First-principles data

Task: estimate the r²SCAN+rVV10 result for a Si atom (in H6NSi2; bonded to 3 H and N; one of 2 alike) of reacted trisilylamine (split into H6NSi2 (on Si) and SiH3 (on O)) on dehydrated a-SiO2 (strained, exposed Si sites, 1.4 free OH nm⁻²) (coverage 0.69 per nm²) (remark: one small patch, and a learned potential made the glass; the surface is metastable, as it has a lower form; other products may be lower).
Answer: interatomic distance between bonded Si and H atoms 1.48 angstrom, interatomic distance between bonded Si and N atoms 1.74 angstrom and perpendicular height above the outermost heavy atom of the adsorbate-free substrate 2.0 angstrom

Q: What does r2SCAN give for an O atom (bonded to 1 In, 1 Ga and 2 Zn; 3.11 Å from the defect) at interstitial H (charge -1; as H on metal; nearest metals Zn at 1.6 Å, Ga at 1.8 Å, In at 3.0 Å, Zn at 3.5 Å and In at 3.5 Å) in amorphous In-Ga-Zn oxide (In:Ga:Zn = 2:1:2) (remark: not checked against measurements; a learned potential made the glass; usually not the lowest form at this charge; includes a lasting rearrangement of the glass; without the cell's charged background, about 0.2 eV higher per unit of positive charge; with the core hole its sign may differ)?
A: The ΔEB(O 1s, initial state) with respect to the pristine-film O average is 0.37 eV and the O 1s binding energy shift without final-state effects, relative to the same atom in the absence of the defect is 0.13 eV.

Q: What does rev-vdW-DF2 give for the reaction CH3C(O)2CHC(CH3)O* → CH3C(CH)O* + CH3C(O)O* on Ni(111)?
A: The breaking C–C bond length in the transition state is 1.89 angstrom, the imaginary frequency of the transition state (magnitude, rigid slab) is 328 1/cm, the net Bader charge of the adsorbate at the transition state is -1.53 e and the zero-point energy correction to the forward activation energy is -0.06 eV.

Q: What does LDA give for wurtzite GaN with Er on 8.33% of the cation sites (stress-free, one quasi-random Ga44Er4N48 cell) (remark: not checked against measurements)?
A: The cell parameter a is 3.202 angstrom and the lattice parameter c is 5.172 angstrom.

Task: estimate the HSE06 result for interstitial H near the interface of SiO2 on the polar faces of 4H-SiC (1.2 Å into the amorphous SiO2 from interface 1, the Si face, (0001), of 4H-SiC against SiO2, bonded to 1 C at charge +2, bonded to 1 Si at charge -1) (remark: one site in one model; includes a wider rearrangement of the stack; this method missed its lab check; includes rebonding).
Answer: vertical transition level for charge 0 to -1 above the VBM of 4H-SiC 3.44 eV, E_relax after vertical transition (0 → -1) 0.66 eV, vertical transition level for charge -1 to 0 above the VBM of 4H-SiC 0.70 eV, E_relax after vertical transition (-1 → 0) 2.09 eV and offset ΔQ of the potential energy minima in the configuration coordinate diagram, 0/-1 3.8 amu^½ Å

Q: What does r2SCAN give for Al at the coincidence interface of Mo(110) with N-terminated TiN(111) (most stable site, one solute atom per 0.98 nm², matched at 14:13 surface cells, rotated by 0.8°, TiN strained by 0.2% and -2.7%) (remark: an idealized interface, with no sites tried inside the TiN)?
A: The d_min(Al-Mo) at the Al solute is 2.69 angstrom, the Al solute charge from Bader analysis is 1.05 e and the Al solute Voronoi volume is 16.4 Å^3.

Q: What does r²SCAN+rVV10 give for the reaction Si-CH3 + HBr → Si-Br + CH4 of one molecule with one Si-CH3 bond in a-SiCN:H with 39 at.% H (modeled as Si36N22C28H54) (at the bond with the lowest transition state found) (remark: barely checked against measurements; the glass is a bond-switching model; probably about 0.2 eV too low, to judge by coupled cluster on molecules; a higher saddle may lie on the way)?
A: The activation energy relative to the molecule's lowest-energy state next to the bond is 0.68 eV.

Task: estimate the RPBE ΔSCF on r²SCAN+rVV10 geometries result for a C atom (bonded to 2 H, C and Ga, and to Ru of the surface; one of 3 alike) of intact adsorbed GaEt3 on clean Ru(0001) (coverage 0.99 per nm²) (remark: its lab check passed, but had no case like this; at best metastable, as a reacted form is lower).
Answer: EB(C 1s) (EF = 0, calibrated to one experimental line) 283.55 eV